Q: What does r2SCAN+rVV10 give for F2/fluorinated β-Ga2O3(010) (F_t 2.9 nm⁻², F_br 8.7 nm⁻²) (coverage 0.73 × 10¹⁴ cm⁻², molecular state) (remark: the surface is metastable, as it has a lower form; at best metastable, as a reacted form is lower in r2SCAN+rVV10)?
A: The shortest bond from adsorbate F to surface Ga is 2.35 Å and the largest change in F-F bond length on adsorption is 0.041 Å.

Task: estimate the HISS result for fluorine interstitial in low-density a-InGaZnO4 with a density of 5.53 g cm⁻³ (fluoride site at q = -1, bond lengths F–Zn 2.02 Å and F–In 2.31 Å, EF at the CBM, referenced to ½F2) (remark: a learned potential made the glass; not checked against measurements; one site in one model).
Answer: formation energy (charge -1) -4.70 eV

Q: What does ωB97M-V//ωB97X-D3(BJ) give for the gas-phase dissociation Ir(chd) → Ir + chd (chd: 1,3-cyclohexadiene) (remark: not checked against measurements; unsure, as CCSD(T) disagrees; includes a large, rough spin-orbit shift)?
A: The bond dissociation energy at 0 K is 2.08 eV.

Q: What does r2SCAN+rVV10 give for one sulfur atom on suspended graphene containing a single carbon vacancy (at the TS for diffusion through the layer)?
A: The distance from the sheet's mid-plane is 0.06 Å, the Bader charge of S is 0.52 e, the magnetic moment in the PAW sphere of S is 0.00 μB, the shortest distance from the guest S to the sheet's C is 1.63 Å, the largest displacement of an atom of the sheet is 0.44 Å and the deformation energy of the sheet is 1.49 eV.

Q: What does transition-state theory on r2SCAN-D4//PBE0-D3(BJ) with Lindemann falloff give for the gas-phase reaction AlH2(dmap) → AlH(CH3N(CH3)CH2CH(CH2)O) + H2 (dmap: 1-dimethylamino-2-propoxide) (remark: the same calculation in ωB97M-V missed its lab check on main-group rates)?
A: The log10 of the rate constant in s⁻¹ (300 °C, in 100 Pa of N2) is -9.4.

Task: estimate the RPBE on r2SCAN geometries result for Ru on Zr's site in amorphous Ni50Zr50 (mean over sites) (remark: not checked against measurements; a learned potential made the glass; only 2 sites gave a value).
Answer: substitution energy (against bulk Ru and bulk Zr) 0.09 eV

Q: What does transition-state theory on HSE06-D3(BJ)//r2SCAN+rVV10 give for the reaction Ru(CO)3(dmbd·H)* + H2 → RuH(CO)3* + dmbd·H2 on amorphous Ta2O5 with 4.7 OH per nm², carrying the product of O-H* + Ru(dmbd)(CO)3 → O-Ru(CO)3(dmbd·H)* (10 Pa gas pressure, 1.27 nm² cell) (remark: not checked against measurements; a higher saddle may lie on the way; one patch of a glass that a learned potential made; the precursor's own reaction is doubtful; the slab has a lower form)?
A: The log10 of the net rate per site in s⁻¹, ignoring competing reactions (150 °C) is -3.1, the log10 of the net rate per site in s⁻¹, ignoring competing reactions (250 °C) is -2.0, the log10 of the net rate per site in s⁻¹, ignoring competing reactions (350 °C) is -1.2 and the log10 of the net rate per site in s⁻¹, ignoring competing reactions (450 °C) is -0.6.

Q: What does rev-vdW-DF2 give for SiH2OC(CH3)(CHC(CH3)(O))* → SiHOC(CH3)(CHC(CH3)(O))* + H* on Co(0001) (remark: this method missed its lab check; the barrier may be far too high, as the path may not begin at the reactant's lowest pose)?
A: The activation barrier from the adsorbed reactant is 0.33 eV.